{"compound": "AgCuAl", "space_group": "P21/m", "system": "(010) surface, 4.4 Å film", "method": "vdW-DF-C09", "vacuum work function [eV]": 4.59}
{"compound": "intermetallic Y₃CuAl₅", "space_group": "P6̄2m", "system": "(101̄0) facet, 18.1 Å film", "method": "DFT-PBEsol", "surface energy γ [J m⁻²]": 1.41}
{"compound": "intermetallic TiNb₂Ru₃", "space_group": "P3̄m1", "system": "(112̄0) facet, 4.4 Å film", "method": "DFT-PBEsol", "theoretical electronic band gap [eV]": 0.00}
{"compound": "hafnium silicide Hf₅Si₃", "space_group": "P3̄1m", "system": "Sr substituting for Hf (15-fold site), 1 in 30", "method": "DFT-PBEsol", "substitution energy E_sub [eV]": 2.43}
{"compound": "intermetallic Sr₂Zn₂In₃Ga₃", "space_group": "C2", "method": "DFT-PBEsol", "formation enthalpy [eV atom⁻¹]": -0.35}
{"compound": "zirconium oxide Zr₃O", "space_group": "P6₃22", "system": "Pb substituting for Zr, 1 in 18", "method": "vdW-DF2", "remark": "doubtful: it includes the strain energy of another functional's geometry", "substitution energy E_sub [eV]": 1.47}
{"compound": "Sr2CuO2Cl", "space_group": "R-3m", "system": "F substituting for O, 1 in 8", "method": "DFT (r2SCAN)", "total spin magnetic moment of the cell [μB]": 1, "highest spin magnetic moment among all atomic sites [μB]": 0.202}
{"compound": "Al1 As1 Ga1 N1", "space_group": "Cm", "system": "neutral Al on the Ga site (next to 3 N), 36-atom cell", "method": "hybrid DFT (HSE06)", "density of electronic states g(E) within roughly 0.4 eV on either side of the Fermi level [states/eV per atom]": 0.035}
{"compound": "MgZn7Se2Te6", "space_group": "Cm", "system": "In substituting for Zn (site 6 of 7), 1 in 14", "method": "r²SCAN+SOC", "remark": "doubtful: it includes the strain energy of another functional's geometry", "substitution energy E_sub [eV]": 1.18}
{"compound": "intermetallic RbNa₂Au₃Bi₂", "space_group": "R3̄m", "system": "Cs substituting for Rb, 1 in 4", "method": "DFT (r2SCAN)", "remark": "doubtful", "substitution energy E_sub [eV]": -0.01}
{"compound": "titanium telluride TiTe", "space_group": "P4/nmm", "system": "ultrathin sheet, 3 layers", "method": "DFT (LDA)", "vacuum work function [eV]": 4.02}
{"compound": "Sb2S2Se", "space_group": "C2/m", "system": "neutral Sb vacancy (3-fold site), 30-atom cell", "method": "rVV10", "mean outward relaxation of the nearest neighbours around the defect [angstrom]": 0.409, "maximum atomic displacement in the host lattice [angstrom]": 1.066}